Computed values

Q: What does r2SCAN give for Ca3Al in #123 (using the Ca3Mg cell parameters)?
A: The average Fermi velocity is 2.579 10⁵ m/s.

Task: estimate the PBEsol result for L10 MnPd in P4/mmm (remark: not the ground state; doubtful).
Answer: average Fermi velocity 5.444 10⁵ m/s